Calculated properties

## intermetallic Ca5Pd4 [C2/m]
DFT-r2SCAN results
average Bader charge of Ca: 1.31 e
average Bader charge of Pd: -1.64 e

## intermetallic Ba3PdZn3 [C2/m]
DFT-r2SCAN results
average Bader charge of Ba: 1.06 e
average Bader charge of Pd: -1.11 e
average Bader charge of Zn: -0.69 e

## intermetallic MgPd2Ga2 [P4/mbm]
DFT-r2SCAN results
average Bader charge of Mg: 1.58 e
average Bader charge of Pd: -0.99 e
average Bader charge of Ga: 0.20 e

## intermetallic Ca2Au2GaAl3 [Cm]
DFT-r2SCAN results
average Bader charge of Ca: 1.36 e
average Bader charge of Au: -2.65 e
average Bader charge of Ga: -0.32 e
average Bader charge of Al: 0.97 e

## intermetallic SrAgZn2In [Imm2]
DFT-r2SCAN results
average Bader charge of Sr: 1.40 e
average Bader charge of Ag: -0.78 e
average Bader charge of Zn: -0.27 e
average Bader charge of In: -0.09 e

## titanium copper aluminum carbide Ti4CuAlC2 [P-6m2]
DFT-r2SCAN results
average Bader charge of Ti: 1.47 e
average Bader charge of Cu: -0.96 e
average Bader charge of Al: -0.83 e
average Bader charge of C: -2.04 e

## francium yttrium indium bromide Fr2YInBr6 [Fm-3m]
r²SCAN+rVV10 results
average Bader charge of Fr: 0.89 e
average Bader charge of Y: 2.07 e
average Bader charge of In: 0.75 e
average Bader charge of Br: -0.77 e

## HfLi2Fr2Po4 [C222]
r²SCAN+rVV10 results
average Bader charge of Fr: 0.77 e
average Bader charge of Li: 0.87 e
average Bader charge of Hf: 1.60 e
average Bader charge of Po: -1.22 e

## intermetallic La6Pd5Ag [Immm]
DFT-r2SCAN results
average Bader charge of La: 1.37 e
average Bader charge of Pd: -1.43 e
average Bader charge of Ag: -1.04 e

## Y8Ge3Te4Se [R-3m]
r²SCAN+rVV10 results
average Bader charge of Y: 1.72 e
average Bader charge of Ge: -2.16 e
average Bader charge of Te: -1.43 e
average Bader charge of Se: -1.56 e

## intermetallic SrLaAg2 [P4/mmm]
DFT-r2SCAN results
average Bader charge of Sr: 1.29 e
average Bader charge of La: 1.33 e
average Bader charge of Ag: -1.31 e

## zirconium aluminum germanide Zr4AlGe [I422]
DFT-r2SCAN results
average Bader charge of Zr: 0.75 e
average Bader charge of Al: -0.92 e
average Bader charge of Ge: -2.07 e

## tin fluoride SnF2 [Cc]
r²SCAN+rVV10 results
average Bader charge of Sn: 1.61 e
average Bader charge of F: -0.81 e

## rubidium niobium arsenide Rb7NbAs4 [Pmn2_1]
r²SCAN+rVV10 results
average Bader charge of Rb: 0.72 e
average Bader charge of Nb: 1.33 e
average Bader charge of As: -1.59 e

## intermetallic Zr2Ni3 [Fdd2]
DFT-r2SCAN results
average Bader charge of Zr: 1.45 e
average Bader charge of Ni: -0.97 e

## cobalt nickel copper silicide CoNiCuSi [F-43m]
DFT-r2SCAN results
average Bader charge of Co: -0.09 e
average Bader charge of Ni: -0.28 e
average Bader charge of Cu: 0.08 e
average Bader charge of Si: 0.29 e

## intermetallic ScZr2Sn [P4/mmm]
DFT-r2SCAN results
average Bader charge of Sc: 1.20 e
average Bader charge of Zr: 0.33 e
average Bader charge of Sn: -1.85 e

## MnKAs2O7 [P-1]
r²SCAN+U results
average Bader charge of K: 0.90 e
average Bader charge of Mn: 1.95 e
average Bader charge of As: 2.81 e
average Bader charge of O: -1.21 e

## GaTa4C2S [P-6m2]
DFT-r2SCAN results
average Bader charge of Ta: 1.53 e
average Bader charge of Ga: -0.73 e
average Bader charge of C: -2.03 e
average Bader charge of S: -1.32 e

## francium rubidium gallium fluoride Fr2RbGaF6 [Fm-3m]
DFT-r2SCAN results
average Bader charge of Fr: 0.94 e
average Bader charge of Rb: 0.90 e
average Bader charge of Ga: 2.18 e
average Bader charge of F: -0.83 e

## scandium nitride Sc8N5 [R-3m]
DFT-r2SCAN results
average Bader charge of Sc: 1.50 e
average Bader charge of N: -2.00 e

## intermetallic SrNb2Ir2 [I4/mmm]
DFT-r2SCAN results
average Bader charge of Sr: 1.34 e
average Bader charge of Nb: 1.16 e
average Bader charge of Ir: -1.83 e

## Zn2V3O8 [R-3m]
r²SCAN+U results
average Bader charge of Zn: 1.37 e
average Bader charge of V: 2.21 e
average Bader charge of O: -1.17 e

## potassium zinc bromide K3ZnBr5 [I4/mcm]
r²SCAN+rVV10 results
average Bader charge of K: 0.86 e
average Bader charge of Zn: 1.01 e
average Bader charge of Br: -0.72 e

## barium strontium manganese selenide BaSrMnSe3 [Pnma]
r²SCAN+rVV10 results
average Bader charge of Ba: 1.44 e
average Bader charge of Sr: 1.52 e
average Bader charge of Mn: 1.03 e
average Bader charge of Se: -1.33 e

## SbP2O6F2 [P-3]
r²SCAN+rVV10 results
average Bader charge of Sb: 2.68 e
average Bader charge of P: 3.90 e
average Bader charge of O: -1.47 e
average Bader charge of F: -0.82 e

## intermetallic Ag3Zn5 [Cmmm]
DFT-r2SCAN results
average Bader charge of Ag: -0.31 e
average Bader charge of Zn: 0.18 e

## intermetallic Ho5Pt4 [Pnma]
DFT-r2SCAN results
average Bader charge of Ho: 1.58 e
average Bader charge of Pt: -1.98 e

## La2Rh2Zn [P4/mbm]
DFT-r2SCAN results
average Bader charge of La: 1.32 e
average Bader charge of Rh: -1.16 e
average Bader charge of Zn: -0.33 e

## radium lanthanum protactinium oxide Ra2LaPaO6 [Fm-3m]
DFT-r2SCAN results
average Bader charge of Ra: 1.63 e
average Bader charge of La: 2.10 e
average Bader charge of Pa: 2.89 e
average Bader charge of O: -1.37 e

## magnesium gallium nitride Mg3GaN [Pm-3m]
DFT-r2SCAN results
average Bader charge of Mg: 1.62 e
average Bader charge of Ga: -2.31 e
average Bader charge of N: -2.57 e

## intermetallic ScCoIn2 [Cmcm]
DFT-r2SCAN results
average Bader charge of Sc: 1.47 e
average Bader charge of Co: -0.84 e
average Bader charge of In: -0.31 e